{"compound": "W₄Ta₅ (001) surface", "space_group": "I4/mmm", "method": "DFT-r2SCAN", "surface energy γ [J/m^2]": 2.93}
{"compound": "Ni₃Mg₂Si (011̄5) surface", "space_group": "R3̄m", "system": "no spin", "method": "r2SCAN+rVV10", "WF [eV]": 4.20}
{"compound": "Ni₂₁Y₂B₆", "space_group": "Fm3̄m", "method": "DFT-r2SCAN", "density ρ [g/cc]": 8.27, "formation energy with respect to competing phases [meV per atom]": 17, "atomisation energy per atom [eV atom⁻¹]": 5.24, "DOS at the Fermi level [per eV per atom]": 0.52}
{"compound": "Mo₄Ti₂Si₅", "space_group": "Ibam", "method": "DFT-r2SCAN", "magnetization M [μB per atom]": 0.00}
{"compound": "CuYSrS₃", "space_group": "Pnma", "method": "DD-r2SCANH with spin-orbit coupling", "calculated bandgap [eV]": 2.61}
{"compound": "In₂Se₂S", "space_group": "Cc", "method": "the study of doping limits (r2SCAN, against HSE06's band edges)", "p-type doping limit relative to the valence band maximum [eV]": 0.58, "E_CBM − E_pin for n-type doping [eV]": -0.55, "larger of the doping-limit offsets EC − E_lim(n) and E_lim(p) − EV [eV]": 0.58}
{"compound": "ErSF", "space_group": "P4/nmm", "method": "DD-r2SCANH", "remark": "4f levels left out", "calculated bandgap [eV]": 2.83}
{"compound": "Cs₂TiO₈P₂", "space_group": "Pnma", "method": "DFT-HSE06", "calculated bandgap [eV]": 5.64}
{"compound": "PbBi16Mg7O48", "space_group": "Fmmm", "method": "r2SCANh", "magnetization M [μB per atom]": 0.00}
{"compound": "Ti₅Ga₂N₃", "space_group": "R3̄m", "system": "interstitial carbon", "method": "DFT-r2SCAN", "interstitial carbon binding energy [eV]": -1.90, "effective volume of one added carbon atom [Å^3]": 6.9, "ΔM_tot of the cell on adding one C atom [Bohr magnetons]": 0.00}
{"compound": "RbAg3Sb2", "space_group": "C2/m", "system": "(100) surface", "method": "DFT-r2SCAN", "WF [eV]": 3.65}
{"compound": "SnTl₂Li₂Te₄", "space_group": "Fmm2", "method": "r2SCAN+rVV10", "enthalpy of formation [eV atom⁻¹]": -0.58}